Calculated properties

Crystal & Theory & Remark & Rate per path of exchange with a surface atom (25 °C) [s⁻¹] & Rate per path of exchange with a surface atom (100 °C) [s⁻¹] & Rate per path of exchange with a surface atom (250 °C) [s⁻¹] & Rate per path of exchange with a surface atom (400 °C) [s⁻¹] \\
\hline
lone Ru adatom on the Ni-alloyed Mo(110) surface, with Ni in 25% of top-layer sites & transition-state theory on RPBE with r²SCAN+rVV10's prefactor & not checked against measurements; the added element's arrangement is assumed; the prefactor is assumed, and may be tenfold off & 5.8e-06 & 0.020 & 220 & 37000 \\
one adsorbed Cu atom on an Co(10$\bar{1}$0) substrate & transition-state theory on RPBE & the same calculation in r2SCAN+rVV10 missed its lab check on barriers; the prefactor is assumed, and may be tenfold off & 7.5e-09 & 0.00011 & 5.8 & 2400 \\
single Mo atom adsorbed on the Cu(100) surface at a biaxial tensile strain of 1.5% & transition-state theory on RPBE with r²SCAN+rVV10's prefactor & not checked against measurements; the prefactor is assumed, and may be tenfold off & 1000 & 80000 & 1.1e+07 & 1.8e+08 \\
lone Ru adatom on the Sn-alloyed Ta(110) surface, with Sn in 25% of top-layer sites & transition-state theory on RPBE with r²SCAN+rVV10's prefactor & not checked against measurements; the added element's arrangement is assumed; the prefactor is assumed, and may be tenfold off & 0.048 & 27 & 37000 & 2e+06 \\
single Cu adatom on 1 ML pseudomorphic Ag/W(110) & transition-state theory on RPBE with r²SCAN+rVV10's prefactor & not checked against measurements; the clean slab's structure differs between functionals; the added element's arrangement is assumed; the prefactor is assumed, and may be tenfold off & 5200 & 280000 & 2.7e+07 & 3.3e+08 \\
single Ir adatom on the Ir_0.75Ag_0.25 surface alloy on Ir(111) (alloyed in the top layer only) & transition-state theory on PBEsol with r²SCAN+rVV10's prefactor & not checked against measurements; the added element's arrangement is assumed; the prefactor is assumed, and may be tenfold off & 2.7e-10 & 7.4e-06 & 0.83 & 530 \\